Formula, Symmetry, Functional, Result
koettigite (Zn3(AsO4)2·8H2O), -, r²SCAN+rVV10, mean phonon frequency ⟨ω⟩ for Zn atoms 170 cm-1; mean phonon frequency ⟨ω⟩ for H atoms 1694 cm-1; mean phonon frequency ⟨ω⟩ for As atoms 326 cm-1; mean phonon frequency ⟨ω⟩ for O atoms 436 cm-1
AgGaCr4Se8, F-43m, r²SCAN, mean phonon frequency ⟨ω⟩ for Ag atoms 99 cm-1; mean phonon frequency ⟨ω⟩ for Ga atoms 159 cm-1; mean phonon frequency ⟨ω⟩ for Cr atoms 223 cm-1; mean phonon frequency ⟨ω⟩ for Se atoms 159 cm-1
C8H10MnN12, P-1, r²SCAN+rVV10, mean phonon frequency ⟨ω⟩ for Mn atoms 175 cm-1; mean phonon frequency ⟨ω⟩ for C atoms 876 cm-1; mean phonon frequency ⟨ω⟩ for N atoms 654 cm-1; mean phonon frequency ⟨ω⟩ for H atoms 1689 cm-1
CaMn8S16, P-3m1, r²SCAN+rVV10, mean phonon frequency ⟨ω⟩ for Ca atoms 168 cm-1; mean phonon frequency ⟨ω⟩ for Mn atoms 221 cm-1; mean phonon frequency ⟨ω⟩ for S atoms 236 cm-1
CoGaV3Se8, R3m, r²SCAN, mean phonon frequency ⟨ω⟩ for Co atoms 176 cm-1; mean phonon frequency ⟨ω⟩ for Ga atoms 177 cm-1; mean phonon frequency ⟨ω⟩ for V atoms 231 cm-1; mean phonon frequency ⟨ω⟩ for Se atoms 157 cm-1
Ba3YIrO6, R-3c, r²SCAN, mean phonon frequency ⟨ω⟩ for Ba atoms 110 cm-1; mean phonon frequency ⟨ω⟩ for Y atoms 207 cm-1; mean phonon frequency ⟨ω⟩ for Ir atoms 172 cm-1; mean phonon frequency ⟨ω⟩ for O atoms 373 cm-1
Ba2SrO3, Immm, r²SCAN, mean phonon frequency ⟨ω⟩ for Ba atoms 98 cm-1; mean phonon frequency ⟨ω⟩ for Sr atoms 129 cm-1; mean phonon frequency ⟨ω⟩ for O atoms 248 cm-1
Sr5As4, Cmce, r²SCAN+rVV10, mean phonon frequency ⟨ω⟩ for Sr atoms 110 cm-1; mean phonon frequency ⟨ω⟩ for As atoms 127 cm-1
rhodium vanadate, Cmcm, r²SCAN, mean phonon frequency ⟨ω⟩ for Rh atoms 249 cm-1; mean phonon frequency ⟨ω⟩ for V atoms 407 cm-1; mean phonon frequency ⟨ω⟩ for O atoms 473 cm-1
BaN, C2/m, r²SCAN+rVV10, average phonon frequency ⟨ω⟩ 224 cm-1; Debye temperature from the first moment of the phonon density of states 429 K; maximum phonon gap 1032 cm-1; E_ZPE 41.6 meV/atom; specific heat capacity at constant volume c_V (T = 298 K) 0.295 kJ/(kg K)
Sr2CuZnO2Se2, P3m1, r²SCAN, mean phonon frequency ⟨ω⟩ for Sr atoms 129 cm-1; mean phonon frequency ⟨ω⟩ for Cu atoms 138 cm-1; mean phonon frequency ⟨ω⟩ for Zn atoms 155 cm-1; mean phonon frequency ⟨ω⟩ for O atoms 369 cm-1; mean phonon frequency ⟨ω⟩ for Se atoms 136 cm-1
Cr2NiB2, Immm, r²SCAN, mean phonon frequency ⟨ω⟩ for Cr atoms 261 cm-1; mean phonon frequency ⟨ω⟩ for Ni atoms 240 cm-1; mean phonon frequency ⟨ω⟩ for B atoms 576 cm-1
ZnP3O9, Cc, r²SCAN, mean phonon frequency ⟨ω⟩ for Zn atoms 160 cm-1; mean phonon frequency ⟨ω⟩ for P atoms 572 cm-1; mean phonon frequency ⟨ω⟩ for O atoms 501 cm-1
Pd3As2S8, P-3m1, r²SCAN+rVV10, mean phonon frequency ⟨ω⟩ for Pd atoms 155 cm-1; mean phonon frequency ⟨ω⟩ for As atoms 216 cm-1; mean phonon frequency ⟨ω⟩ for S atoms 255 cm-1
InSbS4, Imma, r²SCAN, average phonon frequency ⟨ω⟩ 203 cm-1; Debye temperature from the first moment of the phonon density of states 390 K; maximum phonon gap 11 cm-1; E_ZPE 37.8 meV/atom; specific heat capacity at constant volume c_V (T = 298 K) 0.374 kJ/(kg K)
Mg5Al7O16, P2/m, r²SCAN, average phonon frequency ⟨ω⟩ 443 cm-1; Debye temperature from the first moment of the phonon density of states 849 K; maximum phonon gap 12 cm-1; E_ZPE 82.3 meV/atom; specific heat capacity at constant volume c_V (T = 298 K) 0.847 kJ/(kg K)
Li3Sr2C6O6N6F, P63/m, r²SCAN, mean phonon frequency ⟨ω⟩ for Li atoms 340 cm-1; mean phonon frequency ⟨ω⟩ for Sr atoms 124 cm-1; mean phonon frequency ⟨ω⟩ for C atoms 990 cm-1; mean phonon frequency ⟨ω⟩ for O atoms 514 cm-1; mean phonon frequency ⟨ω⟩ for N atoms 714 cm-1; mean phonon frequency ⟨ω⟩ for F atoms 267 cm-1
CuMnInSe3, Cm, r²SCAN+rVV10, mean phonon frequency ⟨ω⟩ for Cu atoms 116 cm-1; mean phonon frequency ⟨ω⟩ for Mn atoms 162 cm-1; mean phonon frequency ⟨ω⟩ for In atoms 122 cm-1; mean phonon frequency ⟨ω⟩ for Se atoms 152 cm-1
cesium hexafluoroantimonate, R-3, r²SCAN, mean phonon frequency ⟨ω⟩ for Cs atoms 58 cm-1; mean phonon frequency ⟨ω⟩ for Sb atoms 241 cm-1; mean phonon frequency ⟨ω⟩ for F atoms 305 cm-1
ordered Cs0.5Li0.5Cl, C2/c, r²SCAN+rVV10, mean phonon frequency ⟨ω⟩ for Cs atoms 54 cm-1; mean phonon frequency ⟨ω⟩ for Li atoms 357 cm-1; mean phonon frequency ⟨ω⟩ for Cl atoms 130 cm-1
orthorhombic antiperovskite Ba3GeO, -, r²SCAN+rVV10, mean phonon frequency ⟨ω⟩ for Ba atoms 80 cm-1; mean phonon frequency ⟨ω⟩ for Ge atoms 102 cm-1; mean phonon frequency ⟨ω⟩ for O atoms 243 cm-1
CoGa(BO3)2, R-3, r²SCAN+U, mean phonon frequency ⟨ω⟩ for Co atoms 343 cm-1; mean phonon frequency ⟨ω⟩ for Ga atoms 228 cm-1; mean phonon frequency ⟨ω⟩ for B atoms 903 cm-1; mean phonon frequency ⟨ω⟩ for O atoms 575 cm-1
Cs3Ac3ThSe8, R-3m, r²SCAN+rVV10, mean phonon frequency ⟨ω⟩ for Cs atoms 56 cm-1; mean phonon frequency ⟨ω⟩ for Ac atoms 83 cm-1; mean phonon frequency ⟨ω⟩ for Th atoms 98 cm-1; mean phonon frequency ⟨ω⟩ for Se atoms 121 cm-1
FeTaO4, P2/c, r²SCAN+U, mean phonon frequency ⟨ω⟩ for Fe atoms 243 cm-1; mean phonon frequency ⟨ω⟩ for Ta atoms 176 cm-1; mean phonon frequency ⟨ω⟩ for O atoms 460 cm-1